Simulation summary

HSE06 hybrid DFT run on WMoSn [I4/mmm], at a pressure of 1.5 GPa finished: average DOS within approximately ±0.2 eV of the Fermi level = 0.221 states/eV per atom
r2SCAN+D3(BJ) run on CaAu2InS4 [I-42m] finished: average DOS within approximately ±0.2 eV of the Fermi level = 0.128 states/eV per atom
r2SCAN meta-GGA run on Mg2In [P-62m] (remark: doubtful) finished: average DOS within approximately ±0.2 eV of the Fermi level = 0.295 states/eV per atom
HSE06 hybrid DFT run on CaZn3Au4 [P4/mmm] finished: average DOS within approximately ±0.2 eV of the Fermi level = 0.253 states/eV per atom
MS2 run on Ru, -1% axial strain in the [1-100] direction finished: average DOS within approximately ±0.2 eV of the Fermi level = 0.784 states/eV per atom, average Fermi velocity = 6.597 10⁵ m/s
WC run on CaRhCu4 [F-43m] finished: average DOS within approximately ±0.2 eV of the Fermi level = 0.404 states/eV per atom
WC run on IrB3 [P-6m2] finished: average DOS within approximately ±0.2 eV of the Fermi level = 0.397 states/eV per atom, average Fermi velocity = 5.828 10⁵ m/s
r2SCAN+SOC run on C15b MgSnCu4 finished: average DOS within approximately ±0.2 eV of the Fermi level = 0.140 states/eV per atom
r2SCAN meta-GGA run on Mo4Ni3 [P6/mmm] finished: average DOS within approximately ±0.2 eV of the Fermi level = 1.093 states/eV per atom
TPSS run on Hf8CN [Fm-3m], lattice fixed to that of Ti8CN finished: average DOS within approximately ±0.2 eV of the Fermi level = 0.723 states/eV per atom
MS-PBEl run on Sc2C [P-3m1], -1% isotropic strain within the (0001) plane finished: average DOS within approximately ±0.2 eV of the Fermi level = 0.750 states/eV per atom, average Fermi velocity = 2.200 10⁵ m/s, total energy per atom referenced to zero strain = 2.853 meV per atom, average in-plane normal stress (+ tensile, − compressive) = -2.316 GPa
HISS run on LaYPt2 [Amm2] finished: average DOS within approximately ±0.2 eV of the Fermi level = 0.553 states/eV per atom, average Fermi velocity = 5.499 10⁵ m/s
rSCAN run on TaNbMo2 [Fm-3m] (remark: doubtful) finished: average DOS within approximately ±0.2 eV of the Fermi level = 0.615 states/eV per atom
HSE12s run on LiZn3 [P63/mmc] finished: average DOS within approximately ±0.2 eV of the Fermi level = 0.228 states/eV per atom
r2SCAN meta-GGA run on W3Fe5 [P4/mmm] finished: average DOS within approximately ±0.2 eV of the Fermi level = 0.516 states/eV per atom, degree of spin polarisation around EF = 15.07 %, maximum spin magnetic moment on a single atom = 2.471 μ_B
BEEF-vdW run on Rh2CuAl5 [Pm] finished: average DOS within approximately ±0.2 eV of the Fermi level = 0.286 states/eV per atom